{"compound": "polar orthorhombic (Pca21) HfO₂ with Sr on 3.12% of the cation sites and compensating vacancies on 1.56% of the O sites", "system": "(111) film, +2% biaxial strain, Hf₃₁SrO₆₃ SQS cell, homogeneous polarization switching via Pbcm with O crossing the cation planes", "method": "DFT (r2SCAN)", "remark": "not checked against measurements", "barrier height for polarization switching [meV per formula unit]": 178.0, "energy difference between the reversed and initial states at fixed dopant positions [meV per formula unit]": -1.2, "half the switched polarization along c [μC/cm2]": 71.4}
{"compound": "substrate-free HfO₂ film with a thickness of 8 cation layers, cut parallel to the (101) plane of the polar Pca21 crystal", "system": "polar axis: c, biaxial strain: -1.5%, adsorbates: none, face labels: by as-cut polarization", "method": "r²SCAN+rVV10", "remark": "not checked against measurements; the film left that phase as it relaxed, and what it became depends on the search", "distance between cation planes 1 and 2, counting from the positively polarised side [angstrom]": 1.669, "distance between cation planes 2 and 3, counting from the positively polarised side [angstrom]": 1.986, "distance between cation planes 3 and 4, counting from the positively polarised side [angstrom]": 1.995, "distance between cation planes 4 and 5, counting from the positively polarised side [angstrom]": 1.933, "distance between cation planes 5 and 6, counting from the positively polarised side [angstrom]": 1.995, "distance between cation planes 6 and 7, counting from the positively polarised side [angstrom]": 1.987}
{"compound": "Ir2 cluster on defective freestanding 1L-MoS₂, with 1 of every 16 top-face S atoms missing", "system": "unreacted with the surface", "method": "DFT (PBEsol)", "remark": "the same calculation in r2SCAN+rVV10 missed its lab check; only one of the forms has an atom in the vacancy", "energy of the heaped or upright form less the flat-lying form [eV]": 3.58}
{"compound": "C54-TiSi₂", "system": "diffusion of Ti-site Au via Ti vacancies, path: the lowest for long-range travel along one line", "method": "DFT (r2SCAN)", "remark": "a rival form or path lies close; not checked against measurements", "ΔP_min, lowest principal value of the transition-state elastic dipole tensor less the orientational average of the ground-state one (P > 0 for expansion) [eV]": 0.4, "intermediate principal component of the activation elastic dipole, saddle point minus orientation-averaged ground state (positive if it expands the crystal) [eV]": 6.6, "maximum eigenvalue of the elastic dipole difference P_saddle − ⟨P_gs⟩, with ⟨ ⟩ the average over orientations (positive = expansive) [eV]": 18.2}
{"compound": "intermediate in the aqueous oxidation of the Si-Si bond of Si(OSiH3)(SiH3)2-SiH3 (a cluster model of silicon under its native oxide) by H2O2", "system": "3 further explicit waters, etchant at 1 mol/L, multistep oxidation; at this point: adduct", "method": "ωB97M-V/SMD//B3LYP-D4", "Wiberg index of the scissile Si–Si bond to the leaving group": 0.94, "intrinsic atomic orbital partial charge on the central silicon atom [e]": 0.55, "IAO charge on the leaving Si [e]": 0.36}
{"compound": "low-density a-InGaZnO₄ (ρ = 4.75 g/cm³)", "system": "O atom (bonded to 1 In, 1 Ga and 1 Zn at 1.83 to 2.10 Å), sample 4, generated by quenching, no defect introduced", "method": "HSE06 on r²SCAN geometries", "remark": "such values missed their lab check; a learned potential made the glass", "NQCC C_Q for ¹⁷O [MHz]": 5.78}
{"compound": "a-Al₂O₃ (7.2 OH/nm²)", "system": "C atom (bonded to 2 H and 2 C; one of 2 alike) of intact adsorbed BuOH, surface coverage 0.90 nm⁻²", "method": "r²SCAN ΔSCF on r²SCAN+rVV10 geometries", "remark": "one small patch, and a learned potential made the glass; the surface is metastable, as it has a lower form", "C 1s binding energy (referenced to the vacuum level of the adsorbate-free surface, calibrated to one measured line) [eV]": 290.37}
{"compound": "the gas-phase dissociative electron attachment e⁻ + SFCl → SCl⁻ + F", "method": "PBE0-D3(BJ)//ωB97X-D3(BJ)", "remark": "not checked against measurements", "E_th (thermochemical, 0 K) [eV]": 1.08}
{"compound": "TiF(NH₃)(g) dissociating to TiF(g) and NH₃(g)", "method": "B2GP-PLYP-D3(BJ)//ωB97X-D3(BJ)", "remark": "not checked against measurements; a ground state's spin is unsure", "bond dissociation energy at 0 K [eV]": 0.94}
{"compound": "Re", "space_group": "P6₃/mmc, hexagonal", "system": "Co diffusing by the vacancy mechanism, occupying the Re lattice site, associated with a missing Re atom", "method": "PBEsol on r²SCAN geometries", "remark": "the same calculation in r2SCAN missed its lab check on differences between solutes", "E_a for diffusion, equilibrium c_v [eV]": 5.47, "E_a for diffusion at constant c_v [eV]": 1.98}
{"compound": "gaseous Ni(CO)3(CNMe)", "system": "name: tricarbonyl(methyl isocyanide)nickel", "method": "ωB97M-V without VV10//ωB97X-D3(BJ)", "remark": "not checked against measurements", "average static electronic dipole polarizability [Å³]": 16.3}
{"compound": "Ru (0001), bare", "system": "reaction [C4H9S]* + AlCl3 → Cl* + [C4H9S]AlCl2 at a full inhibitor layer of butanethiol (bound by BuSH → C4H9S* + ½ H2; 5.7 per nm²), in-plane cell area 1.57 nm²", "method": "r²SCAN+rVV10", "transition-state Al–S distance (reacting atoms) [angstrom]": 3.21, "transition-state Al–Cl distance (reacting atoms) [angstrom]": 2.20, "transition-state Cl–Ru distance (reacting atoms) [angstrom]": 2.51}
{"compound": "additional F atom in a-Ti₃₅Al₁₅N₅₀", "system": "avg. over cells, site of lowest energy", "method": "DFT (r2SCAN)", "remark": "a most stable site has a host atom moved to another place, and a lower one may have been missed; a learned potential made the glass", "distance from F to the nearest host atom [Å]": 1.82, "coordination number of F": 3}
{"compound": "GaAs", "system": "Al interstitial defect", "method": "r²SCAN with HSE06 band edges + a hydrogenic model with r²SCAN's band mass", "remark": "a lower state may be missing; the guest may have taken a host atom's site; spin-orbit coupling matters here, and is left out", "transition level ε(+/0) measured from the VBM [eV]": 1.35, "transition level ε(+/0) measured down from the CBM [eV]": 0.01}
{"compound": "pseudomorphic Pt on Ag(110)", "method": "RPBE", "remark": "the same calculation in r2SCAN+rVV10 missed its lab check on wetting; two layers have merged into one denser, buckled layer", "ΔE per atom for adding monolayer 2 from unstrained bulk metal [eV]": -0.19, "ΔE per atom for adding monolayer 3 from unstrained bulk metal [eV]": 0.27}
{"compound": "elementary step CH₃N(CH)CH₂* + * → CH₃NCH₂* + CH* on Al-terminated RuAl(100)", "method": "optB88-vdW//rev-vdW-DF2", "remark": "not checked against measurements", "reaction energy with each species adsorbed separately [eV]": 0.29}
{"compound": "F⁻ attack on a Si(CH₃)(NH₂)₂-NHSiH₃ cluster representing SiCN with Si–N bond rupture in aqueous medium", "system": "3 extra explicit H2O, [etchant] = 1 M, associative pathway", "method": "LC-ωPBE-D3(BJ)/SMD//B3LYP-D4", "remark": "this method missed its lab check; the change with temperature is unreliable; ωB97M-V's Si-N barriers are far below those from measured etch rates", "log10 of the Eyring rate constant per bond (s⁻¹) at 80 °C and 1 M etchant": -3.0}
{"compound": "HCl adsorbed on the clean anatase TiO₂(001) surface", "system": "molecular adsorption, coverage 0.78 nm⁻²", "method": "RPBE-D3//r²SCAN+rVV10", "remark": "not checked against measurements; the real surface's reconstruction is left out; at best metastable, as a reacted form is lower in r2SCAN+rVV10; a bond of the surface opens", "E_ads (negative for stable adsorption) [eV]": -0.34}
{"compound": "an isolated pair of neutral S and Pt atoms", "system": "lowest electronic state found, head-on collision, by centre-of-mass energy", "method": "scalar-relativistic MP2", "remark": "not checked against measurements", "minimum internuclear distance at a collision energy of 300 eV [angstrom]": 0.829, "minimum internuclear distance at a collision energy of 1000 eV [angstrom]": 0.593}
{"compound": "A15 Mo₃Al", "system": "(111) single crystal, transport along [101̄], fully diffuse surface scattering (p = 0)", "method": "r²SCAN + a Boltzmann size-effect model", "remark": "not checked against measurements; its bulk resistivity comes from a calculation that missed its lab check", "square-wire resistivity at 295 K and 5 nm linewidth [uOhm cm]": 48.3, "square-wire resistivity at 295 K and 10 nm linewidth [uOhm cm]": 34.5, "square-wire resistivity at 295 K and 20 nm linewidth [uOhm cm]": 27.5}
{"compound": "amorphous AlF₃ (a-AlF₃)", "system": "ligand transfer F* + SiCl2(CH3)2 → Cl* + SiFCl(CH3)2, which hands Cl to a top Al atom (originally bonded to 5 F), 1.39 nm² slab cell", "method": "r²SCAN+rVV10", "remark": "this method missed its lab check on barriers; a higher saddle may lie on the way; one site of one small amorphous model; the barrier may be largely the molecule's release from another site", "barrier height measured from the adsorbed state [eV]": 1.36, "relative energy of the transition state, with the separated reactants as zero [eV]": 0.24, "reverse activation energy from the adsorbed products [eV]": 0.80}
{"compound": "atomic Rh adsorbed on the Si-terminated surface of (110)-oriented B20 RhSi", "system": "ideal surface with the energetically preferred termination", "method": "DFT (PBEsol)", "remark": "not checked against measurements", "effective formation energy, measured from the perfectly stoichiometric bulk crystal at 300 °C [eV]": 1.29}
{"compound": "the gas-phase silylation InCp + SiH4 → In(SiH3) + CpH", "method": "CCSD(T)//ωB97X-D3(BJ)", "remark": "not checked against measurements; its basis overbinds saddles with such heavy atoms, so the barrier is probably too low", "enthalpy of the singlet transition state relative to the separated reactants at 298 K [kJ mol⁻¹]": 213.5}
{"compound": "CuAu-ordered GaAlAs₂", "space_group": "P4̄m2, tetragonal", "system": "Co substituting for Al, chemically ordered alloy", "method": "hybrid DFT (HSE06)", "closest cobalt–arsenic distance, charge state 0 [angstrom]": 2.40, "Co displacement from the ideal lattice site, charge state 0 [angstrom]": 0.01, "closest cobalt–arsenic distance, charge state -1 [angstrom]": 2.42, "Co displacement from the ideal lattice site, charge state -1 [angstrom]": 0.01}
{"compound": "alpha-quartz SiO₂", "system": "Hf substituting for Si next to a H interstitial defect, spin-polarized, total moment 1 μB at charge state 0 and 0 μB at charge state -1, not the lowest-energy structure but a metastable one at charge state 0", "method": "DD-r²SCAN", "remark": "one charge is never the lowest (negative U); one vibration describes it poorly; such values missed their lab check", "Huang–Rhys factor on the q = 0 potential energy surface, starting from the q = -1 structure": 74, "effective harmonic phonon energy of the q = 0 potential energy curve in the 0/-1 configuration coordinate diagram [meV]": 24, "Huang–Rhys factor on the q = -1 potential energy surface, starting from the q = 0 structure": 56, "effective harmonic phonon energy of the q = -1 potential energy curve in the 0/-1 configuration coordinate diagram [meV]": 55, "photoluminescence linewidth at 0 K for recombination of a conduction-band electron with the defect in charge state 0 [eV]": 0.62, "emission FWHM at 0 K for hole capture in charge state -1 [eV]": 0.67}
{"compound": "gaseous NMe", "system": "name: methylnitrogen", "method": "CCSD(T)//ωB97X-D3(BJ)", "remark": "not checked against measurements", "vertical ionisation energy (VIE) [eV]": 11.04, "first adiabatic ionization energy (cation relaxes to a rearranged structure) [eV]": 7.60}
{"compound": "O vacancy with added F near the interface of Al2O3 on As-terminated In0.5Ga0.5As(001)", "system": "1.0 Å into the amorphous Al2O3 from interface 1, the upper As-terminated (001) face of In0.5Ga0.5As against Al2O3", "method": "HISS", "remark": "one site in one model; includes a wider rearrangement of the stack; not checked against measurements", "fluorine binding energy referenced to the free atom (Fermi energy at the In₀.₅Ga₀.₅As valence-band maximum, positive if favourable) [eV]": 5.25, "BE w.r.t. free F atom (positive = bound, midgap E_F in In₀.₅Ga₀.₅As) [eV]": 4.83, "energy gain on capture of a neutral F atom from vacuum (Fermi level at the In₀.₅Ga₀.₅As conduction-band minimum, positive if exothermic) [eV]": 4.41}
{"compound": "RP-phase Sr₄Ti₃O₁₀", "system": "(001) film at +0.5% biaxial strain, space group Cmce, the ideal Ruddlesden-Popper cell's axes a ≤ b", "method": "DFT (LDA)", "remark": "not checked against measurements; functionals disagree on whether it's polar; its symmetry isn't settled", "ionic polarization calculated from formal charges [μC/cm2]": 0.0}
{"compound": "ZrAl₃ (110) surface", "space_group": "I4/mmm, tetragonal", "system": "outer planes as cut: Al2Zr2/Al4/Al2Zr2/Al4 at depths of 0.0/1.4/2.8/4.3 Å, axes: 4.0 × 4.0 × 17.3 Å", "method": "RPBE//rev-vdW-DF2", "remark": "not checked against measurements", "surface energy (at mid-range chemical potentials) [J m-2]": 1.85}
{"compound": "hydroxylated m-ZrO₂(1̄11) with 4.5 bridging OH/nm²", "system": "reaction O-H* + HfCp2Me2 → O-Hf(C5H5)Me2* + CpH (HfCp2Me2 = bis(cyclopentadienyl)dimethylhafnium), cell footprint 1.33 nm², gas pressure set to 10 Pa", "method": "transition-state theory on HSE06-D3(BJ)//r²SCAN+rVV10", "remark": "r2SCAN+rVV10 missed its lab check on sticking probabilities; a lower path may exist; includes a rearrangement of the surface; with estimated vibrations", "log10 of the net rate per site in s⁻¹ at 150 °C, for this reaction in the absence of competing ones": 3.9, "log10 of the net rate per site in s⁻¹ at 250 °C, for this reaction in the absence of competing ones": 3.8, "log10 of the net rate per site in s⁻¹ at 350 °C, for this reaction in the absence of competing ones": 3.1, "log10 of the net rate per site in s⁻¹ at 450 °C, for this reaction in the absence of competing ones": 2.4}
{"compound": "first transition state in the aqueous oxidation of the Si-Si bond of Si(SiH3)2(OH)-SiH3 (a cluster model of silicon) by H2O2 with NH3", "system": "3 further explicit waters, etchant at 1 mol/L, its parts already together, multistep oxidation; at this point: Si-O forms and H transfer", "method": "B3LYP-D4/C-PCM", "Si(central)–Si(leaving) bond length [angstrom]": 2.355, "magnitude of the unstable-mode frequency [cm⁻¹]": 94, "internuclear distance of the nascent Si–O bond [angstrom]": 2.187, "∠(incoming group···central atom–leaving group) [deg]": 80}
{"compound": "bcc Mo(100) roughened by a two-layer-high mound of about one monolayer of its own atoms", "system": "surface unit cell of area 159 Å²", "method": "LAK + Boltzmann transport", "remark": "the same calculation in r2SCAN missed its lab check; the bare face reconstructs in this cell", "complement of the specularity parameter, 1 - p (0 for specular scattering)": 0.893, "surface-scattering contribution to the resistivity–thickness product per surface, thick-film limit [μΩ cm nm]": 12.01}